Calculated properties

non-crystalline Ga-Zn oxide of metal composition Ga:Zn = 1:5, O atom (bonded to 2 Ga and 1 Zn; 2.82 Å from the defect) at an O vacancy holding one H (charge +1; as H on metal; the missing O was bonded to 1 Ga and 3 Zn; nearest metals Ga at 1.8 Å, Zn at 2.1 Å, Zn at 2.6 Å, Zn at 2.8 Å and Ga at 3.2 Å) by DFT-r2SCAN (remark: such values missed their lab check; a learned potential made the glass) => quadrupole coupling C_Q of ¹⁷O 5.01 MHz, field-gradient asymmetry η 0.76
an O vacancy with added 2 H near the interface of orthorhombic Hf0.5Zr0.5O2(100) on amorphous SiO2, 5.9 Å into the orthorhombic Hf0.5Zr0.5O2 from interface 1 by TASK (remark: one site in one model; a metastable level in HSE06; the passivant doesn't stay bonded at the defect; the same calculation in HSE06 missed its lab check) => transition level above valence band of orthorhombic Hf0.5Zr0.5O2 (+4/+3) 3.10 eV, transition level above valence band of orthorhombic Hf0.5Zr0.5O2 (+3/+2) 0.63 eV
alpha-Al2O3 [R-3c], O self-interstitial neighboring Y at the Al position, charge +1, C1 symmetry, local vibrational mode: the only one, mainly a stretch of O-O by RPBE at r²SCAN's lattice (remark: its lab check passed, but had no case like this) => harmonic wavenumber 1084 cm-1
Ti_1 on Au(100) by DFT-PBEsol (remark: the same calculation in r2SCAN+rVV10 missed its lab check on barriers; the adatom is metastable, as it's lower once it enters or rearranges the surface; functionals disagree on its spin) => hopping diffusion barrier in the easiest direction 1.237 eV, barrier for exchange with a surface atom 0.114 eV
normal Si-O bond near the interface of a-Y2O3 on a-SiO2, 0.7 Å into the amorphous SiO2 from interface 1, total charge 0, reaction: among the atoms of Si-O + a free H atom, a step that breaks Y-O, Y-O and Si-O and forms Y-O, Y-O, Y-O and O-H by HISS + transition-state theory with a kT/h prefactor (remark: one path at one site in one model; a more direct path may be much lower; an end point may not be fully relaxed; may include a change elsewhere in the stack; not checked against measurements) => log10 of the zero-point-corrected forward rate per second (at 125 °C) -4.3, log10 of the zero-point-corrected forward rate per second (at 400 °C) 3.0, log10 of the zero-point-corrected reverse rate per second (at 125 °C) -8.7, log10 of the zero-point-corrected reverse rate per second (at 400 °C) 0.4
Ni substituting for Ti at the coincidence interface of C54 TiSi2(001) with two sheets of graphene, one solute atom per 0.59 nm², matched at 1:4 surface cells, rotated by 0.1°, graphene strained by -2.8% and -3.4%, with a the shortest axis and c the longest by r²SCAN+rVV10 (remark: not checked against measurements; an idealized interface, with no sites tried inside the graphene) => segregation energy from a substitutional site in bulk TiSi2 (negative if bound) (most stable site) -1.48 eV
H2 on Ru/Si-terminated CsCl-type RuSi(110) precovered with 6.2 P atoms per square nanometre, 0.97 nm² surface supercell by rev-vdW-DF2 (remark: this method missed its lab check on clean surfaces) => adsorption energy (negative if bound) -0.09 eV
the reaction Al(C2H5)(EtCp)* → Al(C2H5)* + (EtCp)* on Al-terminated NiAl(100) by harmonic transition-state theory on rev-vdW-DF2 (remark: this method missed its lab check on barriers; an adsorbate's ring lies on the surface, and has nearly left its metal; no saddle, as the path falls straight to the products) => log10 of the forward rate constant in s⁻¹ (200 °C) 11.6, log10 of the forward rate constant in s⁻¹ (300 °C) 11.9, log10 of the forward rate constant in s⁻¹ (400 °C) 12.1
near-interface oxygen vacancy in a-Al2O3/a-SiO2, 6.1 Å into the amorphous SiO2 from interface 1, total charge 0, reaction: among the atoms of Si-Si + HF, a step that breaks F-H and forms Si-H and Si-F by HSE06 + transition-state theory with a kT/h prefactor (remark: one path at one site in one model; a more direct path may be much lower; may include a change elsewhere in the stack; not checked against measurements) => log10 of the zero-point-corrected reverse rate per second (at 125 °C) -40.3, log10 of the zero-point-corrected reverse rate per second (at 400 °C) -18.3
beta-Ga2O3, Li at the Ga position neighboring Hf at the Ga position, charge +1, spin 1, on the Ga site with 4 O at a mean 1.84 Å and the Ga site with 6 O at a mean 2.00 Å, about C1 symmetry, nucleus: O with 2 Ga at 1.89 to 2.01 Å and 1 Li at 1.93 Å, 2.99 Å from the atom with the most spin by r²SCAN on HSE06 geometries (remark: in a test radical the isotropic part was over 25% off the all-electron value) => isotropic ¹⁷O hyperfine coupling a -51.3 MHz, axial ¹⁷O hyperfine coupling b (A∥ = a + 2b) -58.5 MHz
V_Si + 4 H near the Si3N4/Si(001) interface, z = 3.8 Å into Si, with z = 0 at interface 1 by DFT-r2SCAN (remark: one site in one model; the defect moves or rebonds away from this site; includes a wider rearrangement of the stack; its rebonding leaves an atom further out short of a bond; not checked against measurements) => binding energy (positive if bound) relative to 4 separate atoms of interstitial H 8.5 Å into the Si (Fermi level at mid-gap of Si) 8.15 eV
Si2CN4 [Aea2], Ar interstitial defect by DFT-HSE06 (remark: the carriers may be the host's own; a lower state may be missing; this method missed its lab check) => highest stable charge 0.00 e
HfSi by thermal ALD from Hf(N(CH3)2)4 (first pulse) and SiH3Cl (second pulse) on the Si-terminated HfSi(210) surface (axes b < c < a), doses: 10 Pa for 2 s then 100 Pa for 10 s, with 5 s purges by a mean-field microkinetic model on optB88-vdW//rev-vdW-DF2 (worse than guessing on published processes) (remark: this model missed its lab check; growth from the precursor alone may be false; the model has no sink for the precursor's carbon, so any that stays limits growth; saturation is unsure, as dense layers rebuild the surface; no growth of HfSi, with solid SiC favoured; that may be false, as this functional puts deposition too far uphill; the precursor alone deposits more if its residues can form a compound) => net Hf growth per cycle (400 °C) 0.00 atoms/nm², net Si growth per cycle (400 °C) 0.00 atoms/nm²
a shorted capacitor of wurtzite Al0.67Sc0.33N (0001) on Pt(111) and under W(110), 8 cation planes thick, ordered alloy with zigzag chains of the rarer cation, fcc Pt and bcc W strained to fit the film, abrupt single-domain model, polarized toward the top interface by r²SCAN+rVV10 (remark: not checked against measurements; an electrode reconstructed) => out-of-plane polarization in the film's middle as a share of the bulk's 98 %
non-crystalline In-Ga oxide of metal composition In:Ga = 1:2, In atom (bonded to 5 O; 3.35 Å from the defect) at an O vacancy (charge 0; the missing O was bonded to 2 Ga; nearest metals Ga at 1.6 Å, Ga at 1.7 Å, Ga at 2.6 Å, In at 3.3 Å and In at 3.5 Å) by LAK on r²SCAN geometries (remark: such values missed their lab check, which had only other elements; a learned potential made the glass) => quadrupole coupling C_Q of ¹¹⁵In 250 MHz
rutile (TiO2), Mo at the Ti position, μ_tot(q = +1) = 1 μB, μ_tot(q = 0) = 2 μB by DFT-HSE06 (remark: depends on the cell's size; such values missed their lab check) => relaxation energy (charge +1, from the geometry of charge 0) 0.92 eV, Huang Rhys factor (charge +1, from the geometry of charge 0) 28, effective phonon energy (charge +1, along the +1/0 configuration coordinate) 26 meV, relaxation energy (charge 0, from the geometry of charge +1) 0.87 eV, Huang Rhys factor (charge 0, from the geometry of charge +1) 30, effective phonon energy (charge 0, along the +1/0 configuration coordinate) 22 meV